When the reaction O-H* + ZnEt2 → O-ZnEt* + C2H6 (first ligand exchange) on α-cristobalite SiO2(101) with 2.4 OSiMe3 and 2.4 OH per nm² (1.63 nm² cell) is calculated with r2SCAN+rVV10, the TS bond length of the new H-C bond is 1.42 Å, the TS bond length of the new Zn-O bond is 2.13 Å, the TS bond length of the scissile O-H bond is 1.25 Å, the TS bond length of the scissile Zn-C bond is 2.10 Å and the transition-state ν_imag (lower bound) is 1233 1/cm.
We ran HSE06 on r2SCAN geometries on an In atom (with a share of the trapped electrons; neighbours O at 2.17, 2.31, 2.37 and 2.47 Å; nearest metal Zn at 3.21 Å; 1.79 Å from the defect) at an O vacancy with one H 2.6 Å away (charge -1; as H on metal; the missing O was bonded to 3 In and 1 Zn; the metals nearest to the vacant site are In at 1.8 Å, Zn at 2.3 Å, In at 2.3 Å, In at 2.6 Å and Zn at 2.8 Å) in amorphous indium gallium zinc oxide with an atomic ratio of In:Ga:Zn = 2:1:3 (remark: such values missed their lab check, which had only other elements; a learned potential made the glass; it may ionize in a larger cell; metals trap two of the electrons, and in HSE06 such forms are almost never as stable as charge +1) and found that its ¹¹⁵In NMR quadrupolar coupling parameter C_Q is -318 MHz and its asymmetry parameter η of the electric field gradient tensor is 0.17.
When the bound vacancy–sulfur pair in cubic Al (aluminum) [Fm-3m, no. 225] (S in 9-fold Al coordination) is calculated with r²SCAN, the minimum S-Al distance is 2.40 Å and the off-center displacement of S from the vacancy at the nearest ideal Al site is 0.67 Å.
When gaseous Ni(CO)2(CNMe) (name: dicarbonyl(methyl isocyanide)nickel) is calculated with CCSD(T)//ωB97X-D3(BJ) (remark: not checked against measurements; a large triples correction), the ionisation energy (vertical) is 7.72 eV and the adiabatic ionisation energy is 7.15 eV.
We ran RPBE//rev-vdW-DF2 on *SiICH2CHCH2 decomposition to *CH2CHCH2 + *SiI over the Ni/Si-terminated (010) facet of NiSi (lattice constants b < a < c) (remark: the saddle has no imaginary mode on a rigid slab; the barrier may be too low, as DFT didn't follow the whole path) and found that its forward activation barrier from the adsorbed reactant is 0.79 eV.
We ran rev-vdW-DF2 on the reaction SiH3Cl* → SiH3* + Cl* on Si-terminated Mo3Si(110) precovered with 8.9 Cl per nm² (slab cell with a surface area of 1.35 nm²) (remark: this method missed its lab check on clean surfaces' barriers; the saddle has no imaginary mode on a rigid slab; the layer rearranges into a higher form than its reference, and a lower one may exist; DFT didn't follow the whole path) and found that its forward activation barrier from the adsorbed reactant is 2.66 eV and its energy of the activated complex relative to the reactant in the gas phase is 2.42 eV.
When an O atom (bonded to 1 In and 2 Ga; 3.37 Å from the defect) at interstitial H (charge +1; as a hydroxyl; nearest metals Ga at 2.4 Å, Zn at 2.5 Å, In at 2.9 Å, Zn at 3.0 Å and Ga at 3.3 Å) in melt-quenched amorphous InGaZnO4 (quench rate 3 K/ps) is calculated with r²SCAN (remark: such values missed their lab check; a learned potential made the glass), the ¹⁷O C_Q is -4.13 MHz and the asymmetry parameter η of the electric field gradient tensor is 0.82.
When a Ga atom (bonded to 5 O; to 4 O without the defect; 3.55 Å from the defect) at an O vacancy holding two H (charge 0; as two H on metals; the missing O was bonded to 2 Ga and 1 Zn; nearest metals Ga at 2.0 Å, Zn at 2.0 Å, Ga at 2.3 Å, Ga at 3.2 Å and Ga at 3.2 Å) in amorphous GaZnO_x (Ga/Zn = 2/1) is calculated with r²SCAN (remark: such values missed their lab check; a learned potential made the glass), the C_Q(⁷¹Ga) is -19.7 MHz and the asymmetry parameter η of the electric field gradient tensor is 0.23.
When the gas-phase abstraction reaction between Ir(Me-amd)(CO)2 and CH3 producing Ir(CH3NC(CH2)NCH3)(CO)2 plus CH4 (Me-amd: N,N'-dimethylacetamidinate) is calculated with ωB97X-D3(BJ), the 298 K reaction entropy at 1 bar is -11.4 J/(mol K) and the ZPE contribution to the enthalpy of reaction is 4.3 kJ/mol.
When the etch step (*N)2Si(OH)2 + HF(g) → (*N)SiF(OH)2 + *NH (HF breaking the Si-N back bond; once the site has reacted with 1 H2O; the site also has a dative bond to *NH2) on (0001)-oriented β-Si3N4 covered by NH2 and NH species at respective areal densities of 6.0 and 6.0 per nm² (A_cell = 1.50 nm²) is calculated with HSE06-D3(BJ)//r2SCAN+rVV10, the theoretical thin-slab energy gap before the reaction step, taking surface states into account is 4.31 eV, the highest occupied level of the slab relative to the vacuum level before reaction is -5.00 eV, the position of the slab's lowest empty level prior to reaction, with the vacuum level set to zero is -0.69 eV and the theoretical transition-state bandgap of the thin slab with surface states is 4.33 eV.
We ran r2SCAN+rVV10 on initially bare MgO(100), after replacing 11.4 O per nm² by S (1.41 nm² cell) (remark: a rebuilt layer, which a real surface needn't reach; the slab may be too thin) and found that its number of severed backbonds in the slab cell is 12.
We ran RPBE//rev-vdW-DF2 on N2(ads) on CO-precovered Ir(111) with a CO areal density of 7.8 × 10^14 cm⁻² (slab cell with a surface area of 1.03 nm²) (remark: the same calculation in rev-vdW-DF2 missed its lab check on clean surfaces) and found that its binding energy to the surface (negative if bound) is 0.57 eV and its ΔE_ads relative to the clean surface (positive = weaker adsorption) is 0.74 eV.
When the 13 O atoms (those within 4 Å of the defect) at an O vacancy (charge 0; the missing O was bonded to 1 In and 3 Zn; nearest metals Zn at 1.7 Å, In at 1.8 Å, Zn at 2.1 Å, Zn at 2.2 Å and Zn at 3.2 Å) in amorphous In-Zn oxide (In:Zn = 1:5) is calculated with r²SCAN (remark: not checked against measurements; a learned potential made the glass; includes a lasting rearrangement of the glass), the mean O 1s binding energy shift in the initial-state approximation, relative to the same atoms without the defect is 0.10 eV.
When the gas-phase dissociative ionization e⁻ + PdCl2(tmeda) → PdCl(tmeda)⁺ + Cl + 2 e⁻ (tmeda: tetramethylethylenediamine) is calculated with r2SCAN-D4//ωB97X-D3(BJ) (remark: not checked against measurements), the 0 K thermochemical limit for the reaction is 9.71 eV.
We ran ωB97X-D3(BJ) on the gas-phase protolysis WOF4 + (CH3)2NNH2 → WO(CH3N(CH3)NH)F3 + HF and found that its ΔS‡(298 K, 1 bar) relative to separated reactants on the singlet surface is -192.1 J/(mol K) and its ΔZPE‡ (singlet, relative to separated reactants) is -2.4 kJ/mol.
We ran LC-ωPBE-D3(BJ)/SMD//B3LYP-D4 with no outer waters on the aqueous conversion of [Zr(C2H5O2)(OH)(H2O)5]²⁺ (distorted capped octahedral, singlet, ligand bound by 1 alcohol O, protonated at alcohol O) to [Zr(C2H5O2)(OH)(H2O)4]²⁺ (octahedral, singlet, ligand bound by 1 alcohol O, protonated at alcohol O) (balanced by liquid water; ligand, in any protonation state: ethylene glycol) (remark: not checked against measurements) and found that its Gibbs energy change under standard-state conditions at 25 °C is -8.1 kJ/mol.
We ran LDA on r2SCAN+rVV10 geometries on a free-standing (-111) film of 6 cation layers cut from monoclinic (P21/c) Hf0.5Zr0.5O2 (Hf and Zr in alternate planes, with 2 H2O taken up on each face, doped with 2 Y for Hf and 1 O vacancy per 44 Å² cell, dopants in the middle layers) (remark: not checked against measurements) and found that its E_sol vs. Y2O3 (bixbyite, consumed) and HfO2 (monoclinic, released) is 0.649 eV per Y.
We ran PBE0-D3(BJ)/SMD//B3LYP-D4 with 12 explicit outer waters on the uptake of dissolved C6H6O2 by the aqueous [VO(C6H5O2)(OH)(H2O)2]⁺ cation to form [VO(C6H5O2)2(H2O)2]⁺ with loss of one H2O (ligand, in any protonation state: catecholate) (remark: not checked against measurements, and ωB97M-V/SMD's mean absolute error on binding constants is 2.5 log units) and found that its log K value for the reaction at 25 °C is 1.0.
When an O atom (bonded to 2 Ga and 2 Zn; 3.50 Å from the defect) at interstitial H (charge -1; as a hydroxyl; nearest metals Zn at 2.3 Å, Zn at 2.5 Å, Zn at 2.5 Å, Zn at 2.6 Å and Ga at 2.9 Å) in amorphous In-Ga-Zn oxide (In:Ga:Zn = 1:1:4) is calculated with HSE06 on r2SCAN geometries (remark: such values missed their lab check; a learned potential made the glass; it may ionize in a larger cell; metals trap two of the electrons, and in HSE06 such forms are almost never as stable as charge +1; includes a lasting rearrangement of the glass), the ¹⁷O C_Q is -2.98 MHz.
We ran RPBE on r2SCAN geometries on Cd on Ti's site in RuTi [Pm-3m] (remark: not checked against measurements; may not be converged with the cell's size) and found that its solution energy of Cd relative to bulk Cd and bulk Ti is 2.01 eV.
When the reaction CH3C(O)2CHC(CH3)O* → acac* + O* on Rh(100) (acac: acetylacetonate) is calculated with RPBE//rev-vdW-DF2, the forward activation barrier from the adsorbed reactant is 0.26 eV.
We ran HSE06 on substitutional vanadium on the B site in cubic BN (boron nitride) [F-43m, no. 216] and found that its r_min(V–N), charge state q = -1 is 1.84 Å and its V dopant offset from the lattice site at q = -1 is 0.06 Å.
When the Cl-for-O substitution in amorphous Ga-Zn oxide with 1 Ga to every 1 Zn (averaged across sites) is calculated with HSE06 + transition-state theory with r2SCAN prefactors (remark: a learned potential made the glass; not checked against measurements; a lower hop is often missed; one hop doesn't show how mobile it is), the decimal logarithm of the per-second rate for Cl hopping to another site over the lowest barrier, charge +1, at 100 °C is -7.4, the decimal logarithm of the per-second rate for Cl hopping to another site over the lowest barrier, charge +1, at 250 °C is -1.5 and the decimal logarithm of the per-second rate for Cl hopping to another site over the lowest barrier, charge +1, at 400 °C is 1.8.
When the gas-phase ligand exchange Rh(Me-amd)(CO)2 + Si2H6 → RhH(CO)2 + CH3NC(CH3)N(CH3)SiH2SiH3 (Me-amd: N,N'-dimethylacetamidinate) is calculated with ωB97M-V//ωB97X-D3(BJ), the Eckart κ(T) for the highest transition state at T = 100 °C is 1, the Eckart κ(T) for the highest transition state at T = 200 °C is 1, the Eckart κ(T) for the highest transition state at T = 300 °C is 1 and the Eckart κ(T) for the highest transition state at T = 400 °C is 1.